Computed values

At the r²SCAN level, Mn2FeH6 (space group Fm-3m) shows a K0 of 94 GPa.
At the r2SCAN+rVV10 level, NiNbF8 (space group P-1) shows a K0 of 27 GPa.
At the r2SCAN+rVV10 level, B5AsP4 (space group I-4m2) shows a K0 of 166 GPa.
At the r²SCAN level, SrMn2N4 (space group I422) shows a K0 of 71 GPa.
At the r²SCAN level, Co2Mn4O11 (space group P-1) shows a K0 of 227 GPa.
At the r2SCAN+U level, AlIrV2O8 (space group C2/m) shows a K0 of 179 GPa.
According to r2SCAN+U, KMn2(PO4)3 (space group P2_13) has a K0 of 117 GPa.
According to r2SCAN+rVV10, ScInP2 (space group P3m1) has a K0 of 76 GPa.
According to r²SCAN, zinc orthoarsenate (Zn3(AsO4)2) (space group P2_1/c) has a K0 of 74 GPa.
According to r²SCAN, Hf4Ir2Pd2Sn2SbAs (space group R3m) has a K0 of 151 GPa.
According to r²SCAN, Ni2Au3Zn2Ga (space group P4/nmm) has a K0 of 152 GPa.
At the r²SCAN level, TbZr2Te4 (space group C2/m) shows a K0 of 53 GPa.